Calculated properties

[DFT (r2SCAN)] KHBr4 in Cm: volume = 30.1 Å³/atom
[DFT (r2SCAN)] ThPtSb in P-6m2, No. 187: volume = 24.5 Å³/atom
[DFT (r2SCAN)] NbW2B4 in Immm, No. 71: volume = 9.8 Å³/atom
[vdW-DF3-opt2] BaCa7Br8F8 in P4mm, No. 99: volume = 20.3 Å³/atom